formula & space group & system & theory & net spin moment [Bohr magnetons per atom] \\
\hline
Ti3AuN & Pm-3m & +1% (001) biaxial strain & r2SCAN+D3(BJ)-ATM & 0.21 \\
NaCeS2 & R-3m & on the lattice of NaCeSe2 & MVS & 0.25 \\